Computed values

crystal	case	theory	remark	¹⁷O quadrupolar coupling constant C_Q [MHz]	asymmetry η$_Q$ of the quadrupole coupling tensor
low-density a-InGaZnO$_4$ (ρ = 5.53 g/cm³)	O atom (bonded to 4 In; 2.71 Å from the defect) at an O vacancy holding one H (charge +1; as H on metal; the missing O was bonded to 4 In; nearest metals In at 2.2 Å, In at 2.3 Å, In at 2.5 Å, In at 2.5 Å and Ga at 3.5 Å)	r²SCAN	such values missed their lab check; a learned potential made the glass	3.01	0.57